Calculated properties

NaFeW2O8 (P2/c)
functional: r2SCAN+U
absolute value of the spin moment μ_S at the Fe site (SOC included): 3.96 μ_B

triclinic C6H14Cl4N2Pd (No. 2)
functional: r2SCAN+rVV10
electron effective mass: 4.40 m_e